Simulation summary

Formula	Space group	System	Method	Remark	Result	experiment
FeF4	Fdd2	metal: Li, start: crystal	r2SCAN+U	the crystal is unstable	reduction potential vs. Li 7.51 V	-
zirconium(IV) fluoride (ZrF4)	I41/amd, no. 141	nonmagnetic calculation	r2SCAN meta-GGA	-	ρ 4.58 g cm⁻³; cohesive energy 5.84 eV atom⁻¹	ZrF4 (C2/c): density 4.6 g/cm³ (289 K), cohesive energy 5.85 eV per atom (heats of formation)